DFT results

crystal & case & theory & remark & result \\
\hline
baddeleyite (ZrO$_{2}$) & F$_\text{i}$-Cl$_\text{O}$ complex, charge -1, spin 1/2, on the O site with 3 Zr at a mean 2.09 Å, about C1 symmetry, nucleus: Cl with 4 Zr at 2.48 to 2.85 Å, 5 O at 2.54 to 2.82 Å and 1 F at 2.55 Å, part of the defect, 2.48 Å from the atom with the most spin & r²SCAN on HSE06 geometries & the sign means little, as η is near 1 & ³⁵Cl nuclear quadrupole coupling constant e²qQ/h -11.4 MHz \\
4H-SiC & N$_\text{C}$-Cl$_\text{C}$ complex, 4H polytype, charge -1, spin 1/2, on the hexagonal site of C and the hexagonal site of C, about C1 symmetry, nucleus: Cl with 2 Si at 2.14 to 2.43 Å, part of the defect, 2.43 Å from the atom with the most spin & DD-PBE0 on HSE06 geometries & - & ³⁵Cl nuclear quadrupole coupling constant e²qQ/h -22.8 MHz; N↑ − N↓ in the atom's Voronoi cell 0.020 electrons \\